First-principles data

Ba₂F₆Pb (space group Immm), biaxial ε∥ = +0.8%, (010) plane by DFT (r2SCAN) => strain energy per atom 0.764 meV per atom, mean biaxial stress (tension positive) 0.802 GPa
Al₂CuLiO₄ (space group R-3m), 1/1 superlattice by DFT (r2SCAN) => cell volume per atom 9.8 Å³ per atom
NbPO5 (space group P4/nmm) by hybrid DFT (HSE06) (remark: without LO-TO splitting) => ω_max(Γ) 1193 cm⁻¹
Cd₃S₄Zn (space group Pm-3m) by SevenNet-0 (machine-learned potential) (remark: doubtful: the cell and its end members may not have kept one structure) => formation energy referenced to the Fm-3m phases of CdS and ZnS 27.61 meV per atom